Computed values

compound & symmetry & case & theory & remark & result \\
\hline
one added water molecule (whole or as two hydroxyls) in amorphous In-Ga-Zn oxide (In:Ga:Zn = 1:1:2) & - & at a site beside a void where it rests at charge 0 as two hydroxyls, with O bonded to Ga at 1.87 Å, Zn at 2.03 Å, and O bonded to Zn at 2.04 Å, Zn at 2.19 Å, In at 2.19 Å & DD-PBE0 & a learned potential made the glass; not checked against measurements, and a related check on crystals missed; one site in one model; includes a lasting rearrangement of the glass & energy of two hydroxyls relative to the intact molecule -0.36 eV \\
single interstitial Ru atom in a-Ga$_{2}$O$_{3}$ & - & total cell charge +1, mean over cells of the lowest-energy site & DFT (r2SCAN) & this method missed its lab check; a learned potential made the glass; an electronic state is unsure & nearest-neighbor distance of Ru 1.96 Å \\
Al replacing Rh at an asymmetric grain boundary of CsCl-type RhAl (Σ = 75, boundary planes (3 $\bar{4}$ 0) and (2 $\bar{1}$1 10), misorientation angle 52.2°) & - & lowest-energy configuration found, 3.01 antisites/nm² & RPBE & not checked against measurements & mean E$_{seg}$ per antisite atom (vs. substitutional site in bulk RhAl, negative = bound) -2.13 eV \\
Ru(0001) with one fcc-bound H atom per top-layer Ru atom & - & C atom (in C6H12; bonded to H and 2 C, and to Ru of the surface; C-C 1.49 to 1.53 Å, C-surface Ru 2.17 Å) of reacted 3-hexyne (turned into C6H11 (with H from the slab, on H and Ru)), θ = 0.99 nm⁻² & RPBE ΔSCF on r2SCAN+rVV10 geometries & its lab check passed, but had no case like this; other products may be lower & binding energy E$_{b}$ of the carbon 1s level with respect to the Fermi energy after calibration to one experimental line 283.21 eV \\
bare monoclinic-phase HfO$_{2}$ (001) substrate & - & O atom (in C5H7O2; bonded to C, and to 2 Hf of the surface) of reacted acetylacetone (enol) (split into C5H7O2 (on Hf) and H (on O)), θ = 0.95 nm⁻² & HSE06 ΔSCF on r2SCAN+rVV10 geometries & its lab check passed, but had no case like this; the surface is metastable, as it has a lower form; other products may be lower & E$_{B}$(O 1s) (adsorbate-free surface E$_{vac}$ = 0, calibrated to one experimental line) 538.24 eV; ΔE$_{B}$(O 1s) relative to the substrate line 2.19 eV \\
a-Al$_{2}$O$_{3}$ (7.2 OH/nm²) & - & reaction O-H* + Si(nPr)Cl3 → O-Si(nPr)Cl2* + HCl (Si(nPr)Cl3 = trichloro(propyl)silane), 1.11 nm² slab cell, gas phase at 10 Pa & transition-state theory on rev-vdW-DF2//r2SCAN+rVV10 & not checked against measurements; one patch of a glass that a learned potential made; other bonds change too; the slab has a lower form & Arrhenius activation energy of the gaseous product's desorption step, 250 °C 0.38 eV; lg(k$_{des}$/s⁻¹) for gaseous product desorption, T = 250 °C 11.6 \\
Si(110) with a single hydrogen atom chemisorbed on each first-layer silicon atom & - & etch step Cl2(g) → Cl (on a further H) + Cl (on the site's own Si and its neighbour Si), with the surface's Si-Si (the named bond) and Si-H parted, which frees HCl (the first reaction of Cl2 near the Si-Si chain bond of (*Si)(*SiH)SiCl2; once the site has reacted with 1 HCl), supercell cross-section 1.25 nm² & HSE06-D3(BJ)//r2SCAN+rVV10 & its k-points omit Γ, so the gap may be too wide & calculated electronic gap of the starting thin slab model, counting surface states 2.47 eV; slab HOMO energy vs. vacuum before the reaction step -5.81 eV; position of the slab's lowest empty level prior to reaction, with the vacuum level set to zero -3.34 eV; calculated band gap of the thin slab at the transition state, including surface states 1.62 eV; calculated thin-slab band gap including surface states with the products adsorbed 2.04 eV \\
cubic OsSi & Pm$\bar{3}$m & Os-rich by 0.2 at.% & PBEsol + transition-state theory with r2SCAN vibrations & the same calculation in r2SCAN missed its lab check on diffusion in compounds; a lower path may exist & -d ln D/d(1/k$_{BT}$) at 300 °C, D being the net-transport (not tracer) diffusivity of Os 2.96 eV; log10 of the mass-transport (non-tracer) diffusion coefficient of Os in cm²/s at 100 °C -45.8; log10 of the mass-transport (non-tracer) diffusion coefficient of Os in cm²/s at 300 °C -31.8; log10 of the mass-transport (non-tracer) diffusion coefficient of Os in cm²/s at 400 °C -27.9 \\
Ni-terminated δ-Ni$_{2}$Si(100) (axes b < a < c) with adsorbed cyclo[C(CHCH$_{2}$)CHCHCHCH] & - & - & rev-vdW-DF2 & this method missed its lab check & reaction energy of formation from gaseous CH$_{4}$ and gaseous H$_{2}$ 6.02 eV \\
AlAs & F-43m & coherent twin boundary on (111), a rotation twin, under 3% tensile strain along the plane's normal, counting the work against that constant stress & LDA on r2SCAN geometries & - & fault-induced potential step ΔV (electron potential energy), crossing towards the cation face 0.016 eV \\
silicon-rich hydrogenated amorphous silicon nitride (SiN:H) with 13% H (modelled as Si52N56H16) & - & reaction Si-H + HF → Si-F + H2 of one molecule with one Si-H bond, at one 1.49 Å bond picked for a low transition state, with the attacked Si bonded to 1 H, 2 N and 1 Si, and the leaving H to 1 Si & r2SCAN+rVV10 & this method missed its lab check on reaction energies; the glass is a bond-switching model & net reaction energy (zero at infinitely separated molecule and glass, byproduct evolved as free gas, exothermic negative) -1.52 eV \\
aqueous [CeF(H₂O)₇]²⁺ ion & - & distorted dodecahedral, doublet & ωB97M-V/SMD//B3LYP-D4 with no outer waters & - & HOMO level -8.796 eV; lowest unoccupied MO energy (orbital may be spatially diffuse) 0.212 eV; continuum solvation free energy ΔG$_{solv}$ -998.8 kJ mol⁻¹; total dipole moment (COM origin) 16.91 D \\
5-coordinated surface site of ScF$_{3}$ (100) & - & ligand transfer F* + Si(CH3)4 → CH3* + SiF(CH3)3, which hands CH3 to a top Sc atom (originally bonded to 5 F), 1.62 nm^2 surface supercell & ωB97M-V//r2SCAN+rVV10 & not checked against measurements; the product has a lower form & energy of reaction between the separated reactants and the separated products 1.59 eV; desorption energy of the volatile product 1.54 eV \\
gas-phase reaction TeEt2 → TeEt + Et & - & - & a collision-limit estimate on CCSD(T)//PBE0-D3(BJ) & not checked against measurements & upper-bound log10 k(p→∞) at 200 °C, with k in s⁻¹ -4.3; upper-bound log10 k(p→∞) at 300 °C, with k in s⁻¹ -0.1; upper-bound log10 k(p→∞) at 400 °C, with k in s⁻¹ 2.9 \\
amorphous InGaZnO4 & - & O atom (neighbours Ga at 1.88 Å (which has 4 O), Zn at 2.09 Å (5 O), In at 2.21 Å (4 O), In at 2.36 Å (5 O); 3.15 Å from the defect) at an O vacancy (charge +1; the missing O was bonded to 2 In and 1 Zn; nearest metals In at 1.9 Å, In at 1.9 Å, Zn at 2.9 Å, Zn at 3.4 Å and Ga at 3.6 Å) & LAK on r2SCAN geometries & not checked against measurements; a learned potential made the glass; this form is never the stable one in HSE06 & isotropic hyperfine interaction constant of the ¹⁷O nucleus -80.0 MHz; ¹⁷O hyperfine principal value (smallest in magnitude) -64.0 MHz; ¹⁷O hyperfine coupling A$_{yy}$ (intermediate-magnitude principal value) -64.0 MHz; ¹⁷O hyperfine principal value (largest in magnitude) -112 MHz \\
wurtzite AlN & - & Pb substituting for Al ($\mathrm{Pb_{Al}}$) & DFT (r2SCAN) & - & Q$_{Bader}$(Pb), q = +1 1.62 e; Q$_{Bader}$(Pb), q = 0 1.22 e; Q$_{Bader}$(Pb), q = -1 0.94 e \\
the aqueous reaction Si(OH)(CH3)(SiH3)2 + H2O → Si(OH)2(CH3)(SiH3) + SiH4 & - & undissociated molecules at 1 mol/L in pure water, no explicit solvent & ωB97M-V/SMD//B3LYP-D4 & checked against only a few measurements & ΔG$_{rxn}$ at 25 °C -117.0 kJ mol⁻¹; ΔE$_{rxn}$ (electronic) -101.9 kJ mol⁻¹ \\
stepped (0001) surface of 4H-SiC (bilayer step height), all other surface sites capped by H & - & reaction C2H4(g) → C2H4* (addition to dangling bonds; one C atom bonds to the bare site) at a bare C atom at a step's edge, neighbouring C atom carrying H, lateral cell area 2.62 nm² & RPBE//r2SCAN+rVV10 & not checked against measurements & E$_{ads}$ before reaction (negative = bound) 0.13 eV; ΔE$_{rxn}$ from the separated reactants to the product 0.30 eV \\
first intermediate in the aqueous cleavage of the Si-O bond of Si(OH)3-OSn(OH)3 (a cluster model of a silicate of Sn) by F⁻ & - & 3 further explicit waters, etchant at 1 mol/L, associative path; at this point: adduct & B3LYP-D4/C-PCM & - & distance between the central Si and the leaving O 1.703 Å; length of the new Si-F bond 1.759 Å; angle between the newly formed bond and the leaving-group bond 180 ° \\
gaseous iPrCpH & - & name: 1-isopropylcyclopentadiene & binary-encounter-Bethe (BEB) theory on Hartree-Fock orbitals with an ωB97M-V threshold & not checked against measurements & electron energy at the ionization cross section maximum 74 eV \\
first transition state in the aqueous oxidation of the Si-Si bond of SiH2(OH)-SiH2PH2 (a cluster model of phosphorus-doped silicon) by H2O2 & - & 3 further explicit waters, etchant at 1 mol/L, multistep oxidation; at this point: Si-O forms and H transfer & B3LYP-D4/C-PCM & - & length of the Si–Si bond to the leaving group 2.360 Å; magnitude of the imaginary wavenumber 404 1/cm; Si-O distance (forming bond) 1.996 Å; ∠(incoming group···central atom–leaving group) 86 ° \\
TiSi2 & Fddd & slip by 1/2[1-10] on (001), between atomic planes 2.13 Å apart, axes b < a < c & PBEsol on r2SCAN geometries & not checked against measurements & unstable stacking fault energy γ$_{usf}$ with in-plane relaxation also allowed 1293 mJ/m² \\
the hcp Ti(0001) / fcc Ir(111) junction & - & listed from the bottom up, matched at 13:16 surface cells, strained by up to 1.4%, each crystal's close-packed rows turned from the last one's by 14° & r2SCAN + Landauer transport & this method missed its lab check; an idealized interface; may not be converged & specific resistance 2.46 fΩ m²; mean electron reflection probability for incidence from the lower Ti 56.8 %; 1 − T̄ for electrons incident from the upper Ir (T̄ = mean transmission probability) 84.9 %; Landauer conductance per unit area 0.2881 ×10¹⁵ S/m² \\
(111)-oriented cubic CoSi$_{2}$ surface & Fm$\bar{3}$m & outer planes as cut: Si/Si/Co/Si at depths of 0.0/1.5/2.3/3.1 Å & rev-vdW-DF2 & not checked against measurements & γ$_{surf}$ (at mid-range chemical potentials) 2.00 J/m²; γ$_{surf}$ (Si-poor limit) 2.11 J/m²; γ$_{surf}$ (Si-rich limit) 1.89 J/m² \\